| crystal | space group | case | functional | remark | isotropic ⁷³Ge hyperfine coupling a [MHz] | axial ⁷³Ge hyperfine coupling b (A∥ = a + 2b) [MHz] |
|---|---|---|---|---|---|---|
| diamond-cubic Ge | Fd-3m | S on Ge's site next to a vacancy of Ge, at the measured lattice, charge +1, spin 1/2, about Cs symmetry, nucleus: Ge with 4 Ge at 2.44 to 2.47 Å, 4.19 Å from the atom with the most spin, mean of 2 alike | DD-PBE0 on HSE06 geometries | probably depends on the cell's size; sensitive to the k-mesh; rough, as it's sensitive to the k-mesh; the isotropic part lacks core polarization | -5.50 | -2.18 |